Simulation summary

As1 Co2 Te2 (space group P6_3/mmc) | r²SCAN+rVV10 | ρ: 7.85 g/cm³ | energy relative to competing phases: 43 meV per atom | E_coh: 3.78 eV atom⁻¹ | DOS at the Fermi level: 0.47 per eV per atom
β-CdP2, hydrogen at an interstitial site | r2SCAN meta-GGA | binding energy of a single interstitial H atom: -1.42 eV | partial atomic volume of a single added H atom: 13.5 Å^3 | ΔM_tot of the cell on adding one H atom: 1 Bohr magnetons
Hg7 Mg1 S16 Zn8 (space group P1), (321) surface plane | r2SCAN meta-GGA | surface energy: 0.34 J m⁻²
ScAg2In (space group Fm-3m) | r²SCAN+rVV10 | elastic shear modulus: 31 GPa | elastic modulus (E): 84 GPa
Mo3 N1 Zn2 (space group P4_132), fluorine at an interstitial site | r2SCAN meta-GGA | binding energy of a single interstitial F atom: 0.30 eV | partial atomic volume of a single added F atom: 12.0 Å^3 | ΔM_tot of the cell on adding one F atom: 0.00 Bohr magnetons
Au1 Ca3 N1 (space group Pnma), neutral missing nitrogen atom | r2SCAN meta-GGA | ΔM_tot per vacancy: 0.00 Bohr magnetons
Th2Al3Si4 (space group Cmce) | r2SCAN meta-GGA | formation energy from the elements: -0.37 eV atom⁻¹
CaFe2O4-type BaLa2O4 | HSE06 hybrid DFT | calculated band-gap energy: 4.54 eV
C4 Fe1 Tb2 (space group Ibam), (010) surface plane | r2SCAN meta-GGA | WF: 2.31 eV
alpha-GeTe (space group R3m) | optB86b-vdW | ρ: 6.08 g/cm³ | energy relative to competing phases: -49 meV per atom; vs observed: density 6.2 g/cm³ (approximate)
Gd1 I6 K3 (space group P2_1/c) | r²SCAN+rVV10 | bulk modulus B: 13 GPa
Hf1 N1 Ti1 (space group Imma), slab: large | r2SCAN meta-GGA (remark: −2.87 eV on another face) | r2SCAN-calculated fluorine adsorption energy ΔE_F: -2.617 eV
As1 Nb7 O32 Si8 (space group Fmm2) | r2SCAN meta-GGA | volume: 10.7 Å³/atom
Cr2 Ni1 O4 (space group Imma) | r²SCAN+U | lowest E_f (antisite pair): 1.42 eV
Sc6 Se1 Te2 (space group Pnma) | r²SCAN+rVV10 | elastic shear modulus: 47 GPa | elastic modulus (E): 117 GPa
Ga1 Mg2 N4 P1 (space group Pmn2_1) | HSE06 hybrid DFT | calculated band-gap energy: 4.09 eV
Hg7 Pb1 S32 Zn24 (space group Cm) | r²SCANh | formation energy from the elements: -0.82 eV atom⁻¹
BaHfN2 (space group P4/nmm) | r2SCAN meta-GGA | effective static dielectric constant seen by a point charge: 27.2
Au1 P1 Sr2 (space group R-3m) | r²SCAN+rVV10 | bulk modulus B: 36 GPa
C1 Hf1 In1 Ti1 (space group P-3m1) | r2SCAN meta-GGA | bulk modulus B: 137 GPa
LiAl5 (space group P6/mmm) | r²SCAN+rVV10 | ρ: 2.10 g/cm³ | energy relative to competing phases: 166 meV per atom | E_coh: 3.29 eV atom⁻¹ | DOS at the Fermi level: 0.41 per eV per atom
Lu7Bi8ScO32 (space group I222), (111) surface | r2SCAN meta-GGA | surface energy: 1.01 J m⁻²
Li2 Sn1 Te4 Zn1 (space group I-42m) | HSE06+D3 | calculated band-gap energy: 1.43 eV
Fe4AlSi3 (space group P4/mmm), interstitial B | r2SCAN meta-GGA | binding energy of a single interstitial B atom: -2.79 eV | partial atomic volume of a single added B atom: 10.5 Å^3 | ΔM_tot of the cell on adding one B atom: 0.00 Bohr magnetons